{"compound": "TaNbVN3", "space_group": "#156", "system": "under biaxial strain of +1.5% in the (0001) plane", "method": "WC", "volume per atom [Å³ per atom]": 10}